With B3LYP, we obtain for LaTaO4 (Cmc21) a calculated bandgap energy of 5.24 eV. With DFT (PBEsol), we obtain for Na$_2$ZnBr$_4$ (Cmmm, no. 65) (+2% biaxial strain parallel to (001)) (remark: doubtful) a directionally averaged hole effective mass (harmonic mean) of 1.103 m_e. Calculations on Hf4BO3 (Pm-3m) with SevenNet-0 (machine-learned potential) yield a G$_H$ of 73.81 GPa, an E$_{Hill}$ of 200.3 GPa, a second-order elastic constant C$_{11}$ of 389.5 GPa, a second-order elastic constant C$_{12}$ of 155.5 GPa, a second-order elastic constant C$_{44}$ of 53.75 GPa and a VRH Poisson's ratio of 0.357. Calculations on LaH$_2$Br (R$\bar{3}$m, no. 166) ([11$\bar{2}$0]–[0001] shear strain: +1.5%) with HSE06+D3 yield a calculated minimum direct band gap of 3.546 eV, a strain energy E$_s$ of 0.060 meV/atom and a shear stress of 0.076 GPa.